Simulation summary

Compound	Space group	Case	Functional	Remark	Result
Al2O3 on SiO2 (both amorphous)	-	Al atom (bonded to 1 H at 1.61 Å and 3 O at 1.72 to 1.83 Å; bonded to the added H; 2.4 Å into the amorphous Al2O3 from the interface) at an O vacancy with added 2 H (charge 0; 0.8 Å into the amorphous Al2O3 from the interface) in a stack	PBEsol ΔSCF on HSE06 geometries	atoms' shifts narrowly missed their lab check; one small model of the interface; the frozen core made Al's shifts 12% off in test molecules	core-level Al 2p binding-energy shift (relative to the mean line inside the amorphous Al2O3 without the defect) -0.20 eV; initial-state part of the Al 2p shift (relative to the mean line inside the amorphous Al2O3 without the defect) -0.07 eV; final-state (screening) part of the Al 2p shift (relative to the mean line inside the amorphous Al2O3 without the defect) -0.13 eV
wurtzite GaN	P63mc	interstitial H next to interstitial N, net spin 1 μB at charge +1 and 0 μB at charge 0	HSE06 + one-dimensional multiphonon theory	depends on where the coupling is taken; such values missed their lab check badly, and real capture can be far faster	direct multiphonon capture cross-section at 300 K (hole capture at charge 0) 3.9e-17 cm²; direct multiphonon capture cross-section at 150 K (hole capture at charge 0) 2.2e-17 cm²; direct multiphonon capture cross-section at 450 K (hole capture at charge 0) 6.9e-17 cm²; direct multiphonon capture coefficient at 300 K (hole capture at charge 0) 3.9e-10 cm³/s; activation energy of the capture cross-section near 300 K (hole capture at charge 0) 0.03 eV
dissociation Si3H8* → SiH3SiH2SiH2* + H* on the mixed Ru/Si-terminated RuSi(110) surface (CsCl structure) precovered with 2.1 tmm per nm²	-	0.97 nm² cell, tmm: trimethylenemethane	RPBE//rev-vdW-DF2	the surface itself rearranges; an adsorbate has partly split	reverse activation barrier from the separately adsorbed products 1.55 eV
fluorinated m-ZrO2(-111), F areal density 18.0 × 10¹⁴ cm⁻²	-	reaction Zr(dmae)* + 3 F* → Zr vacancy + ZrF3(dmae)(g) (dmae = 2-dimethylaminoethoxide) at a top Zr atom (originally bonded to 6 F; already out on the surface, 6.4 Å from its lattice site), after surface restructuring, in a cell of 1.33 nm²	ωB97M-V//r2SCAN+rVV10	not checked against measurements; the surface has many rebuilt forms, and lower ones may exist; the surface is metastable, as it has a lower form	desorption energy of the etch product 3.30 eV
amorphous In-Ga-Zn oxide (In:Ga:Zn = 10:1:1)	-	In atom (bonded to 6 O at 2.04 to 2.43 Å), defect-free, quenched sample 6	r2SCAN	such values missed their lab check, which had only other elements; a learned potential made the glass	quadrupole coupling C_Q of ¹¹⁵In -269 MHz; field-gradient asymmetry η 0.54
amorphous gallium-zinc oxide (2:1 Ga:Zn)	-	O atom (of a hydroxyl; neighbours Ga at 1.87 Å (which has 4 O), Ga at 2.03 Å (5 O); H at 0.971 Å; 0.97 Å from the defect) at interstitial H (charge -1; as a hydroxyl; nearest metals Ga at 2.4 Å, Ga at 2.6 Å, Ga at 2.8 Å, Ga at 2.9 Å and Ga at 3.1 Å)	r2SCAN ΔSCF	a learned potential made the glass; metals trap two of the electrons; without the cell's charged background, about 0.2 eV higher per unit of positive charge	core-level O 1s binding-energy shift (relative to its element's mean in the defect-free film) 1.62 eV
thermal ALD of Rh on Rh(100) from Rh(MeCp)(chd), then N2H4	-	doses: 10 Pa for 2 s then 100 Pa for 10 s, with 5 s purges, chd: 1,3-cyclohexadiene	a mean-field microkinetic model on rev-vdW-DF2 (worse than guessing on published processes)	this model missed its lab check; the model has no sink for the precursor's carbon, so any that stays limits growth; no sign that the precursor is stable; rests on which adsorbates are assumed to crowd each other; the precursor may go on decomposing, so the real window may end far lower; near this end, the cycles swing, perhaps falsely, and their mean is taken	highest temperature of the ALD window (scanned from 50 to 400 °C) 400 °C
layered hexagonal AlN, held flat, with Si substituted on 6.25% of cation sites and 2.08% of cation sites left vacant for charge compensation	-	on a wurtzite-phase (0001) template at +2% epitaxial strain, single quasirandom Al44Si3N48 supercell	r2SCAN+rVV10	-	volume per cation site 18.57 Å³; c/a ratio 1.364; mean in-plane stress (positive if tensile) -18.8 GPa
gas-phase formation of SiH3Cl and HCl from SiH2Cl2 and H2 by protonolysis	-	-	transition-state theory with Eckart tunneling on CCSD(T)//ωB97X-D3(BJ)	the same calculation in ωB97M-V missed its lab check on rates	log10 of the rate constant in cm³ molecule⁻¹ s⁻¹ (100 °C, high-pressure limit) -43.7; log10 of the rate constant in cm³ molecule⁻¹ s⁻¹ (200 °C, high-pressure limit) -36.9; log10 of the rate constant in cm³ molecule⁻¹ s⁻¹ (300 °C, high-pressure limit) -32.5; log10 of the rate constant in cm³ molecule⁻¹ s⁻¹ (400 °C, high-pressure limit) -29.4
(101) surface of α-cristobalite SiO2 with 4.9 Q³ silanols/nm²	-	band of the O-H stretch of weakly hydrogen-bonded OH bonded to Si (the higher in wavenumber of 2 such; 2 modes per cell) at the reacting site after the step O-SiMe3* + AlCl3 → O-AlCl2* + SiMe3Cl (earlier: SiMe3(NMe2) binds at O-H and loses NMe2 as HNMe2), in-plane cell area of 1.6 nm²	PBEsol	not checked against measurements; the product may have lower forms; rough, from few k-points	infrared intensity (per cell, summed over both in-plane directions) 660 km/mol
β-Si3N4(0001) with 6.0 NH2 and 6.0 NH per nm²	-	band of the antisymmetric N-H stretch of weakly hydrogen-bonded NH2 bonded to Hf and Si (the lower in wavenumber of 2 such; one mode per cell) at the reacting site after the step N-H* + N-Hf(NH2)3* → (N)2Hf(NH2)2* + NH3 (earlier: HfCl4 binds at N-H and loses Cl as HCl, then NH3 replaces the grafted group's Cl with NH2, releasing HCl (three times)), 1.5 nm² cell	rev-vdW-DF2	such values missed their lab check in r2SCAN+rVV10; the product may have lower forms	harmonic wavenumber 3386 cm-1
Al(C2H5)3 adsorbed on Al-terminated RuAl(100) precovered with 2.5 Me-amd per nm²	-	1.61 nm² cell, Me-amd: N,N'-dimethylacetamidinate	optB88-vdW//rev-vdW-DF2	a rough estimate, and no saddle; the path's top lies elsewhere	energy to press the molecule through the layer, relative to the gas 0.05 eV
Ge (germanium)	-	substitutional palladium dopant (Pd_Ge), ground-state configuration in each charge state	HSE06	the spin is unsure	transition level above valence band (+1/0) 0.07 eV; pressure coefficient of the transition level's height above the valence band (+1/0) -9 meV/GPa; pressure coefficient of the transition level's depth below the conduction band (+1/0) 59 meV/GPa
amorphous Y2O3 with one added K atom	-	q = +1 e, averaged over the simulation cells	RPA on r2SCAN's orbitals	not checked against measurements; a learned potential made the glass; from 1 of 2 cells	change from r2SCAN in the barrier to migrate 10 Å from its lowest site 0.15 eV
the reaction Ti(CH3CH(CH3)O)4* → Ti(CH3CH(CH2)O)(CH3CH(CH3)O)3* + H* on Si/Ti-terminated Ti5Si3(0001)	-	-	rev-vdW-DF2	this method missed its lab check; the program warned about an electronic state	activation barrier from the adsorbed reactant 0.82 eV; energy of the transition state relative to the gas-phase reactant -2.92 eV
gas-phase dissociation W(CO)4(py)⁻ → W(CO)3(py)⁻ + CO	-	py: pyridine	ωB97M-V//ωB97X-D3(BJ)	not checked against measurements	dissociation energy at 0 K 1.52 eV
pristine Al(111)	-	surface Al atom (bonded to 9 Al, and to W of the adsorbate; 0.1 Å below the adsorbate-free surface's top heavy atom) beside intact adsorbed WCl5, adsorbed at a surface density of 0.91 × 10¹⁴ per cm²	r2SCAN ΔSCF on r2SCAN+rVV10 geometries	its lab check passed, but had no case like this; may be in another magnetic state	core-level Al 2p3/2 binding energy (from the Fermi level, calibrated to one measured line) 71.95 eV; core-level Al 2p3/2 binding-energy shift (relative to the substrate's own line) -0.70 eV; initial-state part of the Al 2p3/2 shift (relative to the substrate's own line) -0.50 eV; final-state (screening) part of the Al 2p3/2 shift (relative to the substrate's own line) -0.20 eV
amorphous indium-zinc oxide (2:1 In:Zn)	-	O atom (bonded to 3 In and 1 Zn at 2.07 to 2.20 Å), non-defective cell, melt-quench realization 3	r2SCAN	such values missed their lab check; a learned potential made the glass	quadrupole coupling C_Q of ¹⁷O -2.74 MHz; field-gradient asymmetry η 0.89
EtSH adsorbed on hydroxylated monoclinic ZrO2(-111), with 2.3 terminal OH, 2.3 bridging OH and 2.3 H2O per nm²	-	molecular adsorbate, areal density 0.75 nm⁻²	r2SCAN+rVV10	-	deformation energy of the surface 0.14 eV; deformation energy of the adsorbate 0.03 eV; interaction energy of the deformed adsorbate and surface -1.14 eV; nonlocal dispersion term of the adsorption energy -0.35 eV
organosilicate glass (SiCOH) with CH3/Si = 1 (Si22C22O33H66 model)	-	reaction Si-O + H2S → Si-SH + H-O of one molecule with one Si-O bond, one representative site, d(Si–O) = 1.62 Å, ∠Si–O–Si = 148°, attacked Si bound to 3 O + 1 C, leaving O to 2 Si	PBE0-D3(BJ) on r2SCAN+rVV10 geometries	the glass is a bond-switching model	theoretical gap of the cell at Γ (before the molecule comes) 7.65 eV; theoretical gap of the cell at Γ (with the molecule beside it, before it reacts) 6.70 eV; theoretical gap of the cell at Γ (at the transition state) 5.88 eV; theoretical gap of the cell at Γ (in the product) 6.76 eV
gas-phase abstraction by CH3 from the nickel aminoalkoxide Ni(dmap)2, yielding Ni(CH3N(CH3)CHCH(CH3)O)(dmap) and CH4	-	dmap: 1-dimethylamino-2-propoxide	PBE0-D3(BJ)//ωB97X-D3(BJ) (ωB97X-V for some structures)	the same calculation in ωB97M-V missed its lab check on transition metals' reaction enthalpies; spin-contaminated	reaction enthalpy at 298 K -67.7 kJ/mol
reaction of HF with Hf(OH)3–OHf(OH)3 (model compound for HfO2) that cleaves the Hf–O linkage in aqueous solution	-	microsolvated by 2 extra waters, 1 mol/L etchant, metal binds the entering ligand first	PBE0-D3(BJ)/SMD//B3LYP-D4	this method missed its lab check; the change with temperature is unreliable; the metal has fewer neighbors than in many solids, so may react far more easily than its film; the metal may hold too few waters; ωB97M-V's barriers on metals are below measured ones; forms with a further bridge, which can be much lower, were left out	log10 of the Eyring rate per bond in s⁻¹ (80 °C, 1 mol/L of etchant) 6.3
TaBr(ads) → Ta(ads) + Br(ads) on Al3Ta(110) (Al termination) with 17.9 Ta nm⁻² preadsorbed	-	in-plane cell area 1.4 nm²	rev-vdW-DF2	-	Ta-Br distance in the transition state (breaking bond) 3.47 Å; magnitude of the transition state's imaginary frequency (rigid slab) 31 cm-1; net Bader charge on the adsorbate in the transition state -0.80 e; zero-point correction to the forward barrier 0.00 eV
diffusion of Sn along the (11-22)[1-100] symmetric tilt GB in hcp Ru	-	-	RPBE	the same calculation in r2SCAN missed its lab check	energy of the substitutional Sn above the most stable state of Sn there 0.00 eV; energy of the pair of substitutional Sn and a vacancy on Ru sites above the most stable state of Sn there 1.65 eV
Si0.5Ge0.5(100) with each dimer bearing OH at its Si end and H at its Ge end, on alternating sides from dimer to dimer along the row	-	band of the symmetric C-H stretch of CH3 bonded to Si (3 modes per cell) at the reacting site after the step O-H* + SiMe3(NMe2) → O-SiMe3* + HNMe2, in-plane cell area of 1.2 nm²	PBEsol	not checked against measurements; one random arrangement of the alloy; the product may have lower forms; rough, from few k-points	infrared intensity (per cell, summed over both in-plane directions) 6.2 km/mol
MgZnSe2	P-4m2	Ge on Zn's site, an ordered alloy	r2SCAN+rVV10 with HSE06 band edges	-	highest stable charge 2 e; lowest stable charge 0.00 e
amorphous indium-zinc oxide (1:2 In:Zn)	-	O atom (bonded to 1 In and 3 Zn; 2.95 Å from the defect) at interstitial H (charge +1; as a hydroxyl; nearest metals Zn at 2.2 Å, Zn at 2.5 Å, In at 2.6 Å, In at 2.6 Å and In at 2.8 Å)	r2SCAN	not checked against measurements; a learned potential made the glass; without the cell's charged background, about 0.2 eV higher per unit of positive charge; with the core hole its sign may differ	initial-state O 1s binding-energy shift (relative to its element's mean in the defect-free film) 0.12 eV; initial-state O 1s binding-energy shift (relative to the same atom without the defect) 0.03 eV
near-interface N vacancy with incorporated H in the Si3N4/Si(001) stack	-	at a depth of 2.1 Å in amorphous Si3N4 from interface 1	r2SCAN	one site in one model; the defect moves or rebonds away from this site; this method missed its lab check	Si-H bond length (charge state 0) 1.474 Å; harmonic Si-H stretch wavenumber (charge state 0) 2250 cm-1; anharmonic Si-H stretch wavenumber (charge state 0) 2181 cm-1; harmonic Si-D stretch wavenumber (charge state 0) 1619 cm-1; anharmonic Si-D stretch wavenumber (charge state 0) 1583 cm-1
rupture of the Si–N bond of Si(NHSiH3)(NH2)2-NHSiH3 (a molecular model of silicon nitride) by the OH⁻ anion together with the N(CH3)4⁺ cation in water	-	3 additional explicit water molecules, 1 M preassociated etchant, associative pathway	PBE0-D3(BJ)/SMD//B3LYP-D4	this method missed its lab check; the change with temperature is unreliable; ωB97M-V's Si-N barriers are far below those from measured etch rates	log10 of the Eyring rate per bond in s⁻¹ (80 °C, 1 mol/L of preassociated etchant) 3.5
Ir_Al defect 2.1 Å beneath the Al/Co-terminated (110) surface of CoAl	-	-	r2SCAN+rVV10 on rescaled rev-vdW-DF2 geometries	the same calculation in rev-vdW-DF2 missed its lab check on pure metals; the slab may have a lower magnetic state; magnetic, but relaxed without spin	substitution energy (Ir taken from solid Ir, Al returned to solid Al) 2.29 eV; segregation energy (from the like site 4.1 Å deep, negative if this site is favored) -0.40 eV
hydroxylated monoclinic HfO2(-111) surface (2.3 terminal OH/nm², 2.3 bridging OH/nm²)	-	Sn atom (in C6H18N3Sn; bonded to 3 N, and to 2 O of the surface) of the adsorbed product of the step O-H* + Sn(NMe2)4 → O-Sn(NMe2)3* + HNMe2, adsorbed at a surface density of 0.76 × 10¹⁴ per cm²	r2SCAN ΔSCF on r2SCAN+rVV10 geometries	not checked against measurements; the product may have lower forms	core-level Sn 3d5/2 binding-energy shift (relative to Sn bonded to 4 N in gaseous Sn(NMe2)4) -0.10 eV; initial-state part of the Sn 3d5/2 shift (relative to Sn bonded to 4 N in gaseous Sn(NMe2)4) 0.90 eV; final-state (screening) part of the Sn 3d5/2 shift (relative to Sn bonded to 4 N in gaseous Sn(NMe2)4) -1.00 eV
Zn_Al defect near the interface between amorphous Al2O3 and the amorphous InGa3Zn2O8 beneath it	-	at a depth of 0.2 Å in amorphous InGa3Zn2O8 from interface 1, 5-fold coordinated by O	r2SCAN	one site in one model; a metastable level in HSE06; the glass itself may hold the carrier; the same calculation in HSE06 missed its lab check	transition level above valence band of amorphous InGa3Zn2O8 (0/-1) 0.18 eV